Calculated properties

Si₀.₅Ge₀.₅(100)-(2×1) with the dangling bond of every dimer atom saturated by one H, O atom (in Cl2HMoO; bonded to Mo) of reacted MoO2Cl2 (split into Cl2HMoO (with H from the slab, on Ge) and O (on Si)), coverage = 0.82/nm2 / HSE06 ΔSCF on r2SCAN+rVV10 geometries (remark: its lab check passed, but had no case like this; one random arrangement of the alloy; other products may be lower; less sure, as electrons probably drifted into a level that the hole pulls down) / O 1s binding energy (referenced to the vacuum level of the adsorbate-free surface, calibrated to one measured line): 536.08 eV
hydroxylated α-cristobalite SiO₂(101) (single silanols, 4.9 OH/nm²), surface O atom (bonded to Si, and to Al of the adsorbate; 0.3 Å below the adsorbate-free surface's top heavy atom) beside the adsorbed product of the step O-AlEt2* + NH3 → O-AlEt(NH2)* + C2H6 (earlier: AlEt3 monomer binds at O-H and loses Et as C2H6), coverage = 0.61/nm2 / r2SCAN ΔSCF on r2SCAN+rVV10 geometries (remark: its lab check passed, but had no case like this; the product may have lower forms) / O 1s binding energy (referenced to the vacuum level of the adsorbate-free surface, calibrated to one measured line): 536.67 eV / O 1s chemical shift referenced to the substrate's own O 1s line: -1.31 eV / initial-state contribution to the substrate-referenced oxygen 1s binding-energy shift: -1.20 eV / final-state contribution to the O 1s core-level shift relative to the substrate peak: -0.11 eV
bare, unpassivated (100) MgO, surface O atom (bonded to 5 Mg, and to Si of the adsorbate; 0.1 Å above the adsorbate-free surface's top heavy atom) beside reacted trisilylamine (rearranged), coverage = 0.71/nm2 / PBEsol ΔSCF on r2SCAN+rVV10 geometries (remark: its lab check passed, but had no case like this; other products may be lower) / O 1s binding energy (referenced to the vacuum level of the adsorbate-free surface, calibrated to one measured line): 534.37 eV / O 1s chemical shift referenced to the substrate's own O 1s line: 0.33 eV
(111)-oriented silicon with its outermost atoms capped 1:1 by CH₃, O atom (in CO2; bonded to C, and to Si of the surface) of reacted CO2 (turned into C2H3O2 (with CH3 from the slab, on Si)), coverage = 0.87/nm2 / r2SCAN ΔSCF on r2SCAN+rVV10 geometries (remark: other products may be lower) / O 1s binding energy (referenced to the vacuum level of the adsorbate-free surface, calibrated to one measured line): 536.63 eV
hydroxylated monoclinic HfO2(-111), with 2.3 terminal OH and 2.3 bridging OH per nm², surface O atom (bonded to Hf, and to Hf of the adsorbate; accepting an H bond from O; level with the adsorbate-free surface's top heavy atom) beside the adsorbed product of the step O-Hf(NMe2)3* + H2O → O-Hf(NMe2)2(OH)* + HNMe2 (earlier: Hf(NMe2)4 binds at O-H and loses NMe2 as HNMe2), coverage 0.76 per nm² / r2SCAN ΔSCF on r2SCAN+rVV10 geometries (remark: its lab check passed, but had no case like this; the product may have lower forms) / O 1s binding energy (referenced to the vacuum level of the adsorbate-free surface, calibrated to one measured line): 534.96 eV / O 1s chemical shift referenced to the substrate's own O 1s line: -0.25 eV / initial-state contribution to the substrate-referenced oxygen 1s binding-energy shift: -0.35 eV / final-state contribution to the O 1s core-level shift relative to the substrate peak: 0.10 eV
m-HfO₂(010) with TiN(001) top and bottom electrodes, O atom (bonded to 3 Hf at 2.04 to 2.16 Å; 3.1 Å from the defect's centre; 4.4 Å into the monoclinic HfO2(010) from the electrode's outer plane) at N on O's site (2.1 Å into the monoclinic HfO2(010) from the electrode's outer plane) in a stack / PBEsol ΔSCF on r2SCAN geometries (remark: atoms' shifts narrowly missed their lab check; one small model of the interface; the stack has a lower, rebuilt form; includes a wider rearrangement of the stack; atoms move off their sites; the oxide's binding energies are probably too high) / XPS binding energy of O 1s with respect to the Fermi level, calibrated to a single experimental line: 532.01 eV
a-Al₂O₃ (7.2 OH/nm²), surface O atom (bonded to Al, and to Si of the adsorbate; 0.1 Å below the adsorbate-free surface's top heavy atom) beside the adsorbed product of the step O-H* + SiMe3(NMe2) → O-SiMe3* + HNMe2, coverage = 0.90/nm2 / PBEsol ΔSCF on r2SCAN+rVV10 geometries (remark: its lab check passed, but had no case like this; one small patch, and a learned potential made the glass; the surface is metastable, as it has a lower form; the product may have lower forms) / O 1s binding energy (referenced to the vacuum level of the adsorbate-free surface, calibrated to one measured line): 535.44 eV / O 1s chemical shift referenced to the substrate's own O 1s line: -0.60 eV
bare, unpassivated NiSi(010) (space group No. 62, Pnma setting, b shortest), O atom (bonded to 2 Si of the surface) of reacted RuO4 (split into O3Ru (on Ni and Si) and O (on Si)), coverage = 0.89/nm2 / r2SCAN ΔSCF on r2SCAN+rVV10 geometries (remark: its lab check passed, but had no case like this; the thin slab distorts; the surface is metastable, as it has a lower form; other products may be lower) / Fermi-referenced O 1s XPS binding energy calibrated to a single measured peak: 530.56 eV
amorphous HfO₂ capacitor with Ti₃AlC(001) electrodes, O atom (bonded to 3 Hf at 1.98 to 2.27 Å; 4.3 Å into the amorphous HfO2 from the electrode's outer plane) in a stack / PBEsol ΔSCF on r2SCAN geometries (remark: atoms' shifts narrowly missed their lab check; one small model of the interface; the stack's own moments are left out; the oxide's binding energies are probably too high) / XPS binding energy of O 1s with respect to the Fermi level, calibrated to a single experimental line: 531.14 eV
hydroxylated anatase TiO2(001), with 4.7 terminal OH per nm², O atom (in C6H15O3Ti; bonded to C and Ti) of the adsorbed product of the step O-Ti(OiPr)3* + H2O → O-Ti(OH)(OiPr)2* + iPrOH (earlier: Ti(OiPr)4 binds at O-H and loses OiPr as iPrOH), coverage 0.78 per nm² / PBEsol ΔSCF on r2SCAN+rVV10 geometries (remark: its lab check passed, but had no case like this; the real surface's full reconstruction is left out; the product may have lower forms) / O 1s binding energy (referenced to the vacuum level of the adsorbate-free surface, calibrated to one measured line): 536.69 eV / O 1s chemical shift referenced to the substrate's own O 1s line: 1.01 eV
fluorinated wurtzite ZnO(10-10), with 11.9 F per nm², surface O atom (bonded to 4 Zn; 2.6 Å below the surface's top heavy atom; one of 4 alike) / PBEsol ΔSCF on r2SCAN+rVV10 geometries (remark: its lab check passed, but had no case like this; the surface is metastable, as it has a lower form) / O 1s binding energy (referenced to the vacuum level, calibrated to one measured line): 537.06 eV / O 1s chemical shift referenced to the substrate's own O 1s line: -0.14 eV
bare, unpassivated (110) NiAl, O atom (bonded to C, and to Al of the surface) of intact adsorbed HCOOH, coverage = 1.08/nm2 / PBEsol ΔSCF on r2SCAN+rVV10 geometries (remark: its lab check passed, but had no case like this) / Fermi-referenced O 1s XPS binding energy calibrated to a single measured peak: 530.80 eV
bare C54-TiSi2(001), O atom (in CO; bonded to C, and to Ti of the surface) of reacted CoCp(CO)2 (split into C5H5Co (on Si and Ti), CO (on Ti) and CO (on Si and Ti)), coverage 0.64 per nm² / r2SCAN ΔSCF on r2SCAN+rVV10 geometries (remark: its lab check passed, but had no case like this; the thin slab distorts; the surface is metastable, as it has a lower form; other products may be lower) / Fermi-referenced O 1s XPS binding energy calibrated to a single measured peak: 530.57 eV
bare Ir(111), O atom (bonded to H and C, and to Ir of the surface; donating an H bond to O) of intact adsorbed acetylacetone (enol), coverage 0.98 per nm² / r2SCAN ΔSCF on r2SCAN+rVV10 geometries (remark: its lab check passed, but had no case like this) / Fermi-referenced O 1s XPS binding energy calibrated to a single measured peak: 532.07 eV
fluorinated bixbyite In₂O₃(111) at a coverage of 10.1 F atoms nm⁻² / HSE06 ΔSCF on r2SCAN+rVV10 geometries (remark: its lab check passed, but had no case like this; one of several forms of this termination) / O 1s binding energy (interior line, about 5 Å deep, referenced to the vacuum level, calibrated to one measured line): 536.12 eV
TiN(001)/monoclinic ZrO₂(010)/TiN(001) capacitor with excess oxygen (5.5 atoms/nm²), O atom (bonded to 1 Ti at 1.91 Å and 2 Zr at 2.07 to 2.14 Å; bonded to the added Ti; 4.3 Å into the monoclinic ZrO2(010) from the electrode's outer plane) at Ti on Zr's site (3.0 Å into the monoclinic ZrO2(010) from the electrode's outer plane) in a stack / PBEsol ΔSCF on r2SCAN geometries (remark: atoms' shifts narrowly missed their lab check; one small model of the interface; the oxide's binding energies are probably too high) / XPS binding energy of O 1s with respect to the Fermi level, calibrated to a single experimental line: 530.21 eV